DFT results

Calculations on IrRh₂Co₅ intermetallic (space group I4/mmm, No. 139) with PBEsol yield a magnetic moment per atom of 1.04 μ_B/atom.
With r2SCAN, we obtain for Co₂ZnAl₃ intermetallic (space group P4/mmm, No. 123) a magnetic moment per atom of 0.20 μ_B/atom.
Calculations on the (101̄0) face of Fe₂Co₂PtNi intermetallic (space group P3̄m1, No. 164) (thickness t = 7.0 Å) with PBEsol (remark: doubtful: the cells may differ in a second way, such as a distortion that only some of them made, so their differences needn't come from the stated change) yield a magnetic moment per atom of 1.62 μ_B/atom.
Calculations on NpSb2 (space group Cmce) with LDA yield a magnetic moment per atom of 1.24 μ_B/atom.
Calculations on KV2Cl6 (space group P-31m) with LDA yield a magnetic moment per atom of 0.56 μ_B/atom.
Calculations on MnMgRbCsF₆ (space group Pmmm, No. 47) with PBEsol+U yield a magnetic moment per atom of 0.50 μ_B/atom.
With r2SCAN, we obtain for the (110) face of Sc₂FeIn intermetallic (space group P4/mmm, No. 123) (thickness t = 6.7 Å) a magnetic moment per atom of 0.30 μ_B/atom.
With HSE06, we obtain for the (100) face of FeCuCa₂O₃S (space group P4/nmm, No. 129) (thickness t = 5.6 Å) a magnetic moment per atom of 0.62 μ_B/atom.
With r2SCAN, we obtain for the (110) face of nickel germanide Ni₅Ge (space group Cmme, No. 67) (thickness t = 4.0 Å) a magnetic moment per atom of 0.51 μ_B/atom.
Calculations on the (100) surface of PuOF (space group P4/nmm) (9.8 Å film) with r2SCAN yield a magnetic moment per atom of 1.67 μ_B/atom.
Calculations on the (100) face of U₂Ir₂Sn intermetallic (space group P4/mbm, No. 127) (thickness t = 7.6 Å) with PBEsol yield a magnetic moment per atom of 0.65 μ_B/atom.
With PBEsol, we obtain for the (112̄0) face of calcium plutonium oxide CaPuO₄ (space group R3̄m, No. 166) (thickness t = 7.7 Å) a magnetic moment per atom of 0.33 μ_B/atom.
With HSE06+D3(BJ), we obtain for ReMo₄S₉Te (space group Cm, No. 8) a magnetic moment per atom of 0.04 μ_B/atom.
With PBEsol, we obtain for Ti6TaCo5 (space group Immm) a magnetic moment per atom of 0.14 μ_B/atom.
Calculations on the (001) face of chromium rhodium telluride CrRh₂Te₄ (space group C2/m, No. 12) (thickness t = 5.9 Å) with PBEsol yield a magnetic moment per atom of 0.35 μ_B/atom.
Calculations on CoPt₂Ni intermetallic (space group R3̄m, No. 166) with r2SCAN-L yield a magnetic moment per atom of 0.80 μ_B/atom.